DFT (r2SCAN) run on Ru₃SeS₅ (P2₁2₁2₁) finished: cell volume per atom = 15.4 Å³/atom